| formula | system | method | remark | result |
|---|---|---|---|---|
| amorphous GaZnO_x (Ga/Zn = 1/2) | O atom (bonded to 1 Ga and 3 Zn; to 1 Ga and 2 Zn without the defect; 3.36 Å from the defect) at an O vacancy holding one H (charge -1; as H on metal; the missing O was bonded to 1 Ga and 3 Zn; nearest metals Ga at 1.8 Å, Zn at 2.1 Å, Zn at 2.2 Å, Zn at 2.8 Å and Zn at 3.2 Å) | HSE06 on r2SCAN geometries | such values missed their lab check; a learned potential made the glass; metals trap two of the electrons, and in HSE06 such forms are almost never as stable as charge +1 | nuclear quadrupole coupling constant C_Q of ¹⁷O 4.55 MHz |
| amorphous InGaO_x (In/Ga = 1/5) | O atom (bonded to 2 In and 1 Ga at 1.82 to 2.19 Å), defect-free, melt-quenched sample 5 | r2SCAN with semicore states | such values missed their lab check; a learned potential made the glass | nuclear quadrupole coupling constant C_Q of ¹⁷O 4.91 MHz |
| amorphous Ga-Zn oxide (Ga:Zn = 1:1) | O atom (bonded to 2 Ga and 1 Zn; 3.76 Å from the defect) at an O vacancy (charge 0; the missing O was bonded to 2 Ga and 1 Zn; nearest metals Ga at 1.4 Å, Zn at 1.9 Å, Ga at 2.0 Å, Ga at 3.3 Å and Ga at 3.4 Å) | LAK on r2SCAN geometries | such values missed their lab check; a learned potential made the glass | nuclear quadrupole coupling constant C_Q of ¹⁷O 5.06 MHz |
| amorphous InGaO_x (In/Ga = 2/1) | O atom (bonded to 2 In and 1 Ga; 2.80 Å from the defect) at an O vacancy holding two H (charge 0; as two H on metals; the missing O was bonded to 2 In and 1 Ga; nearest metals Ga at 1.9 Å, In at 2.0 Å, In at 2.1 Å, In at 3.4 Å and In at 3.8 Å) | r²SCAN | such values missed their lab check; a learned potential made the glass; the structure isn't a minimum in HSE06; includes a lasting rearrangement of the glass | nuclear quadrupole coupling constant C_Q of ¹⁷O 5.04 MHz; electric field gradient asymmetry parameter 0.80 |
| amorphous Ga-Zn oxide (Ga:Zn = 2:1) | O atom (bonded to 3 Ga and 1 Zn; 3.27 Å from the defect) at an O vacancy with one H 2.0 Å away (charge -1; as H on metal; the missing O was bonded to 2 Ga and 2 Zn; the metals nearest to the vacant site are Ga at 1.5 Å, Zn at 1.6 Å, Ga at 2.0 Å, Zn at 2.7 Å and Zn at 2.8 Å) | r²SCAN | such values missed their lab check; a learned potential made the glass; metals trap two of the electrons | nuclear quadrupole coupling constant C_Q of ¹⁷O -1.55 MHz; electric field gradient asymmetry parameter 0.79 |
| amorphous In-Ga-Zn-O (In:Ga:Zn = 1:3:2) | O atom (bonded to 2 In and 1 Zn; 3.80 Å from the defect) at an O vacancy (charge 0; the missing O was bonded to 2 In and 2 Zn; nearest metals Zn at 1.4 Å, In at 1.8 Å, Zn at 2.3 Å, In at 3.1 Å and Zn at 3.2 Å) | LAK on r2SCAN geometries | such values missed their lab check; a learned potential made the glass | nuclear quadrupole coupling constant C_Q of ¹⁷O 4.90 MHz |
| amorphous InGaZnO4 (cooled at 270 K/ps) | O atom (bonded to 1 In and 2 Ga; 3.68 Å from the defect) at an O vacancy with one H 2.1 Å away (charge -1; as H on metal; the missing O was bonded to 1 Ga and 3 Zn; the metals nearest to the vacant site are Ga at 1.7 Å, Zn at 1.8 Å, Zn at 2.0 Å, Zn at 2.6 Å and Zn at 2.7 Å) | LAK on r2SCAN geometries | such values missed their lab check; a learned potential made the glass; it may ionize in a larger cell; metals trap two of the electrons, and in HSE06 such forms are almost never as stable as charge +1; includes a lasting rearrangement of the glass | nuclear quadrupole coupling constant C_Q of ¹⁷O 4.15 MHz |
| amorphous In-Ga-Zn oxide (In:Ga:Zn = 3:2:1) | O atom (bonded to 2 In and 2 Zn at 2.03 to 2.23 Å), defect-free, quenched sample 5 | LAK on r2SCAN geometries | such values missed their lab check; a learned potential made the glass | nuclear quadrupole coupling constant C_Q of ¹⁷O -3.29 MHz |
| amorphous InZnO_x (In/Zn = 2/1) | O atom (bonded to 4 In; 2.94 Å from the defect) at an O vacancy (charge 0; the missing O was bonded to 3 In; nearest metals In at 1.6 Å, In at 2.0 Å, In at 2.4 Å, Zn at 3.1 Å and In at 3.5 Å) | LAK on r2SCAN geometries | such values missed their lab check; a learned potential made the glass | nuclear quadrupole coupling constant C_Q of ¹⁷O 1.90 MHz |
| amorphous In-Ga-Zn oxide (In:Ga:Zn = 4:1:1) | O atom (bonded to 4 In; 2.61 Å from the defect) at an O vacancy holding two H (charge 0; as two H on metals; the missing O was bonded to 3 In and 1 Zn; nearest metals In at 2.2 Å, Zn at 2.2 Å, In at 2.3 Å, In at 2.5 Å and Ga at 3.2 Å) | LAK on r2SCAN geometries | such values missed their lab check; a learned potential made the glass | nuclear quadrupole coupling constant C_Q of ¹⁷O 1.72 MHz |
| amorphous In-Ga-Zn-O (In:Ga:Zn = 4:2:3) | O atom (neighbours Zn at 1.96 Å (which has 3 O), Zn at 2.00 Å (4 O), In at 2.16 Å (5 O), In at 2.20 Å (4 O); 2.58 Å from the defect) at an O vacancy (charge 0; the missing O was bonded to 2 In and 1 Zn; nearest metals In at 1.8 Å, Zn at 2.0 Å, In at 2.1 Å, In at 3.5 Å and Ga at 3.5 Å) | HSE06 on r2SCAN geometries | such values missed their lab check; a learned potential made the glass | nuclear quadrupole coupling constant C_Q of ¹⁷O -2.22 MHz; electric field gradient asymmetry parameter 0.80 |
| amorphous InZnO_x (In/Zn = 5/1) | O atom (bonded to 4 In; 3.11 Å from the defect) at an O vacancy holding two H (charge 0; as two H on metals; the missing O was bonded to 3 In; nearest metals In at 1.8 Å, In at 2.3 Å, In at 2.4 Å, In at 3.1 Å and In at 3.3 Å) | r²SCAN | such values missed their lab check; a learned potential made the glass | nuclear quadrupole coupling constant C_Q of ¹⁷O -2.75 MHz; electric field gradient asymmetry parameter 0.49 |